Simulation summary

the reaction Ru(cymene)(chd)* → Ru(cyclo[C(C(CH3)2)CHCHC(CH3)CHCH])(chd)* + H* on Ru(0001) precovered with 5.0 H per nm², 1.59 nm² cell, chd: 1,3-cyclohexadiene, cymene: p-cymene
functional: harmonic transition-state theory on r2SCAN+rVV10//rev-vdW-DF2
remark: the same calculation in rev-vdW-DF2 missed its lab check on clean surfaces' barriers; the search may have missed a lower arrangement of the layer; any barrier to entering the layer is left out; may be too fast, as any rise to the separated fragments isn't counted
log10(sr) at 300 °C, with sr the reactive sticking coefficient without blocking by the layer: 0.0

MoF6* → MoF5* + F* on Mo(110) precovered with 10.7 F/nm², periodic surface cell of 1.12 square nanometres
functional: harmonic transition-state theory on r2SCAN+rVV10//rev-vdW-DF2
remark: the same calculation in rev-vdW-DF2 missed its lab check on clean surfaces' barriers; the layer has a lower arrangement that the search missed; the layer rearranges into a higher form than its reference, and a lower one may exist; any barrier to entering the layer is left out; DFT didn't follow the whole path; may be too fast, as any rise to the separated fragments isn't counted
log10(sr) at 300 °C, with sr the reactive sticking coefficient without blocking by the layer: 0.0

reaction Rh(cod)(Cp)* → Rh(Cp)* + cod* on Rh(111) precovered with 5.1 O per nm², 1.57 nm² cell, cod: 1,5-cyclooctadiene
functional: harmonic transition-state theory on rev-vdW-DF2
remark: this method missed its lab check on clean surfaces' barriers; any barrier to entering the layer is left out; DFT didn't follow the whole path; may be too fast, as any rise to the separated fragments isn't counted
log10(sr) at 300 °C, with sr the reactive sticking coefficient without blocking by the layer: -7.1